Task: estimate the r2SCAN+rVV10, against HSE06's band edges result for a H interstitial defect (H_i) in cubic Cs2F6Pd (Fm-3m).
Answer: donor level of interstitial hydrogen below the conduction-band minimum 2.34 eV, acceptor ionization energy 3.57 eV and deepest defect transition level, from the nearer of the VBM and CBM 2.17 eV

Q: What does r2SCAN+rVV10, against HSE06's band edges give for a H interstitial defect (H_i) in rhombohedral Cl3In (R-3c)?
A: The donor level of interstitial hydrogen below the conduction-band minimum is 0.26 eV, the acceptor ionization energy is 3.41 eV and the deepest defect transition level, from the nearer of the VBM and CBM is 0.26 eV.

Q: What does r2SCAN+rVV10, against HSE06's band edges give for a H interstitial defect (H_i) in orthorhombic Li2S3Si (Cmc21)?
A: The donor level of interstitial hydrogen below the conduction-band minimum is 1.92 eV, the acceptor ionization energy is 2.20 eV and the deepest defect transition level, from the nearer of the VBM and CBM is 1.92 eV.

Q: What does r2SCAN+rVV10, against HSE06's band edges give for a H interstitial defect (H_i) in monoclinic Cs2S3Si (C2/m)?
A: The donor level of interstitial hydrogen below the conduction-band minimum is 2.19 eV, the acceptor ionization energy is 1.87 eV and the deepest defect transition level, from the nearer of the VBM and CBM is 1.87 eV.